chlorargyrite (AgCl), at the r2SCAN geometry
functional: r²SCAN with independent particles and HSE06's gap, where absorption reaches 1 per μm
remark: by direct transitions alone, 2.12 eV above the indirect gap
theoretical optical energy gap: 4.53 eV
observed: band gap 3.2 eV (rock-salt, 300 K, indirect)

claudetite (As2O3) (P21/c), on the r2SCAN+rVV10 structure
functional: r²SCAN+rVV10 with independent particles and HSE06's gap, where absorption reaches 1 per μm
remark: by direct transitions alone, 0.26 eV above the indirect gap
theoretical optical energy gap: 5.28 eV
observed: band gap 4.0 eV (monoclinic)